Formula & Symmetry & Case & Method & Remark & Work function change relative to the clean surface [eV] \\
\hline
Cu & Fm-3m, cubic & adsorbed atomic P on the (100) surface, unreconstructed vicinal (9 -1 1) surface, steps along [011], terrace width 11.4 Å, one P per 7.6 Å of step length, P at a mid-terrace site coordinated to 4 terrace Cu & DFT (PBEsol) & converged only to about 0.04 eV & 0.20 \\